First-principles data

With the study of doping limits (r2SCAN, against HSE06's band edges), we obtain for CuBTe2 (I-42d) an E_F − E_V at the p-type doping limit of -0.97 eV and an E_CBM − E_pin for n-type doping of 1.51 eV. With the study of doping limits (r2SCAN, against HSE06's band edges), we obtain for Ba2SmGaS5 (Ima2) an E_F − E_V at the p-type doping limit of 0.62 eV, an E_CBM − E_pin for n-type doping of 1.29 eV and a min(n-type doping limit below CBM, p-type doping limit above VBM) of 0.62 eV. Calculations on HfSn3O8 (Pmmm) with the study of doping limits (r2SCAN, against HSE06's band edges) yield an E_F − E_V at the p-type doping limit of 0.59 eV and an E_CBM − E_pin for n-type doping of -1.61 eV. Calculations on NaScTe2 (R-3m) with the study of doping limits (r2SCAN, against HSE06's band edges) yield an E_F − E_V at the p-type doping limit of -0.43 eV and an E_CBM − E_pin for n-type doping of -0.44 eV. With the study of doping limits (r2SCAN, against HSE06's band edges), we obtain for KCuSc2Se4 (Cmcm) an E_F − E_V at the p-type doping limit of -0.31 eV and an E_CBM − E_pin for n-type doping of 0.61 eV. Calculations on ordered Mg0.5Cd0.5Se (P-4m2) with the study of doping limits (r2SCAN, against HSE06's band edges) yield an E_F − E_V at the p-type doping limit of 0.15 eV, an E_CBM − E_pin for n-type doping of -0.58 eV and a max(n-type doping limit below CBM, p-type doping limit above VBM) of 0.15 eV. Calculations on orthorhombic InS (Pnnm) with the study of doping limits (r2SCAN+rVV10, against HSE06's band edges) yield an E_F − E_V at the p-type doping limit of 0.09 eV and an E_CBM − E_pin for n-type doping of -0.30 eV. Calculations on chalcopyrite zinc tin arsenide with the study of doping limits (r2SCAN, against HSE06's band edges) yield an E_F − E_V at the p-type doping limit of -0.25 eV and an E_CBM − E_pin for n-type doping of -0.40 eV. Calculations on W3SeS5 (Cmc21) with the study of doping limits (r2SCAN+rVV10, against HSE06's band edges) yield an E_F − E_V at the p-type doping limit of -2.01 eV and an E_CBM − E_pin for n-type doping of -1.08 eV. Calculations on NaAu3Zr2O6 (C2/m) with the study of doping limits (r2SCAN, against HSE06's band edges) yield an E_F − E_V at the p-type doping limit of -0.39 eV and an E_CBM − E_pin for n-type doping of 2.09 eV. With the study of doping limits (r2SCAN, against HSE06's band edges), we obtain for Al4SiC4 (Pnnm) an E_F − E_V at the p-type doping limit of 1.12 eV, an E_CBM − E_pin for n-type doping of 0.52 eV and a min(n-type doping limit below CBM, p-type doping limit above VBM) of 0.52 eV. Calculations on InSe (Pnnm) with the study of doping limits (r2SCAN+rVV10, against HSE06's band edges) yield an E_F − E_V at the p-type doping limit of -0.16 eV and an E_CBM − E_pin for n-type doping of -0.47 eV. With the study of doping limits (r2SCAN, against HSE06's band edges), we obtain for Na2Ti3O7 (P21/m) an E_F − E_V at the p-type doping limit of 1.99 eV and an E_CBM − E_pin for n-type doping of 0.44 eV. With the study of doping limits (r2SCAN, against HSE06's band edges), we obtain for m-lithium zirconate an E_F − E_V at the p-type doping limit of 1.74 eV and an E_CBM − E_pin for n-type doping of 0.37 eV. Calculations on Pt2SeS (P-4) with the study of doping limits (r2SCAN, against HSE06's band edges) yield an E_F − E_V at the p-type doping limit of -0.42 eV and an E_CBM − E_pin for n-type doping of -0.27 eV. Calculations on Na3BeZn2P3 (Cmcm) with the study of doping limits (r2SCAN, against HSE06's band edges) yield an E_F − E_V at the p-type doping limit of -0.40 eV, an E_CBM − E_pin for n-type doping of 0.07 eV and a max(n-type doping limit below CBM, p-type doping limit above VBM) of 0.07 eV. With the study of doping limits (r2SCAN, against HSE06's band edges), we obtain for PbZr2GeO8 (I-42m) an E_F − E_V at the p-type doping limit of 1.36 eV and an E_CBM − E_pin for n-type doping of -0.56 eV. Calculations on Ba3Sn2O7 (I4/mmm) with the study of doping limits (r2SCAN, against HSE06's band edges) yield an E_F − E_V at the p-type doping limit of 0.94 eV and an E_CBM − E_pin for n-type doping of -0.64 eV. Calculations on ordered Mg0.25Cd0.5Zn0.25S (I-4) with the study of doping limits (r2SCAN+rVV10, against HSE06's band edges) yield an E_F − E_V at the p-type doping limit of 0.10 eV and an E_CBM − E_pin for n-type doping of -0.30 eV. Calculations on ThTiO4 (I41/amd) with the study of doping limits (r2SCAN, against HSE06's band edges) yield an E_F − E_V at the p-type doping limit of 1.25 eV. With the study of doping limits (r2SCAN, against HSE06's band edges), we obtain for NaBaSb (P-62m) an E_F − E_V at the p-type doping limit of -0.45 eV and an E_CBM − E_pin for n-type doping of -0.51 eV. Calculations on SrLu2Se4 (Pnma) with the study of doping limits (r2SCAN+rVV10, against HSE06's band edges) yield an E_F − E_V at the p-type doping limit of -0.53 eV, an E_CBM − E_pin for n-type doping of -0.73 eV and a max(n-type doping limit below CBM, p-type doping limit above VBM) of -0.53 eV. With the study of doping limits (r2SCAN+rVV10, against HSE06's band edges), we obtain for LiZnGeVN4 (I-4) an E_F − E_V at the p-type doping limit of 1.80 eV, an E_CBM − E_pin for n-type doping of 0.30 eV and a min(n-type doping limit below CBM, p-type doping limit above VBM) of 0.30 eV. With the study of doping limits (r2SCAN, against HSE06's band edges), we obtain for scandium oxysulfide (P63/mmc) an E_F − E_V at the p-type doping limit of -0.02 eV and an E_CBM − E_pin for n-type doping of -0.51 eV. With the study of doping limits (r2SCAN+rVV10, against HSE06's band edges), we obtain for Cs2PtSe2 (Immm) an E_F − E_V at the p-type doping limit of -2.26 eV, an E_CBM − E_pin for n-type doping of 0.29 eV and a max(n-type doping limit below CBM, p-type doping limit above VBM) of 0.29 eV. Calculations on LiZn2GaO4 (I-4) with the study of doping limits (r2SCAN, against HSE06's band edges) yield an E_F − E_V at the p-type doping limit of 1.46 eV and an E_CBM − E_pin for n-type doping of -0.44 eV. Calculations on Zr2N2Se (P-3m1) with the study of doping limits (r2SCAN, against HSE06's band edges) yield an E_F − E_V at the p-type doping limit of 0.00 eV and an E_CBM − E_pin for n-type doping of -1.37 eV. Calculations on InAl3P4 (P63mc) with the study of doping limits (r2SCAN, against HSE06's band edges) yield an E_F − E_V at the p-type doping limit of -0.28 eV, an E_CBM − E_pin for n-type doping of -0.44 eV and a max(n-type doping limit below CBM, p-type doping limit above VBM) of -0.28 eV. With the study of doping limits (r2SCAN+rVV10, against HSE06's band edges), we obtain for Tl2Hf2O5 (P-1) an E_F − E_V at the p-type doping limit of 0.89 eV and an E_CBM − E_pin for n-type doping of 1.16 eV. With the study of doping limits (r2SCAN, against HSE06's band edges), we obtain for Si2OSeS2 (P-4n2) an E_F − E_V at the p-type doping limit of -0.54 eV. With the study of doping limits (r2SCAN+rVV10, against HSE06's band edges), we obtain for Li2InGaSi2Te2Se6 (P1) an E_F − E_V at the p-type doping limit of 0.87 eV, an E_CBM − E_pin for n-type doping of 1.19 eV and a min(n-type doping limit below CBM, p-type doping limit above VBM) of 0.87 eV. With the study of doping limits (r2SCAN, against HSE06's band edges), we obtain for Mg3HgAl4Se10 (C2) an E_F − E_V at the p-type doping limit of 0.97 eV, an E_CBM − E_pin for n-type doping of 0.94 eV and a min(n-type doping limit below CBM, p-type doping limit above VBM) of 0.94 eV.